DFT results

o-Ni$_4$B$_3$, pressure: 3 GPa by DFT-LDA => density of states within about 0.4 eV of the Fermi energy 0.342 states/eV per atom
orthorhombic Al4Cu2WNb (space group C222, no. 21), C222-ordered by HSE => density of states within about 0.4 eV of the Fermi energy 0.415 states/eV per atom
Sc4WMn5 (space group P4/mmm), spins alternating (110) planes by GGA-PBEsol (remark: doubtful) => density of states within about 0.4 eV of the Fermi energy 1.405 states/eV per atom
trigonal Hf$_2$SnV$_2$Te$_{10}$ (space group P$\bar{3}$m1) by DFT-LDA => density of states within about 0.4 eV of the Fermi energy 0.629 states/eV per atom, spin polarisation of the electronic states near the Fermi level 43.56 %, maximum local spin moment 1.325 Bohr magnetons
tetragonal MoWSi$_4$ (space group P4/nmm), (001)-plane biaxial strain: -1% by TM => density of states within about 0.4 eV of the Fermi energy 0.111 states/eV per atom, strain energy 4.700 meV per atom, mean in-plane stress (negative in compression) -5.536 GPa
tetragonal Au$_3$Ni$_5$ (space group I$\bar{4}$m2), spin polarization neglected by r²SCAN => density of states within about 0.4 eV of the Fermi energy 1.859 states/eV per atom, relative energy E$_{rel}$ (FM-initialized state taken as zero) 71.76 meV per Ni atom
W4PtGaS8 (space group F-43m) by DFT-LDA (remark: doubtful: the average over energy may be far from the value at the Fermi level itself, and can even change the other way) => density of states within about 0.4 eV of the Fermi energy 0.453 states/eV per atom
BeCu2GeSe4 (space group Ama2) by r²SCAN => density of states within about 0.4 eV of the Fermi energy 0.345 states/eV per atom